Formula & Case & Theory & Result \\
\hline
second intermediate in the aqueous cleavage of the W-O bond of WO$_2$(OH)-OWO$_2$OH (a cluster model of WO$_3$) by H$_2$O$_2$ (keeping its O-O bond) & 3 further explicit waters, etchant at 1 mol/L, a path on which the metal first binds the new group; at this point: with the bond whole and a new group other than water on the metal & B3LYP-D4/C-PCM & length of the W–O bond to the leaving group 1.866 Å \\
second intermediate (Int2) for HF$_2$⁻ attack on WO$_2$(OH)-OWO$_2$OH (a cluster representing WO$_3$) leading to W–O bond rupture in water & 1 further explicit water, etchant at 1 mol/L, a path on which the metal first binds the new group; at this point: with the bond whole and a new group other than water on the metal & B3LYP-D4/C-PCM & length of the W–O bond to the leaving group 1.958 Å \\
gas-phase reaction WO$_2$(CH$_3$O)Cl + CH$_3$OH → WO$_2$(CH$_3$O)$_2$ + HCl & - & ωB97X-D3(BJ) & W-O distance (new bond, first product) 1.86 Å; Mayer bond order between the newly bonded W and O atoms in the first product 1.05; Hirshfeld charge of W in the first product 0.89 e; interatomic distance R(H-Cl) of the newly created bond in the second product 1.28 Å; Mayer bond order of the new H-Cl bond in the second product 0.99 \\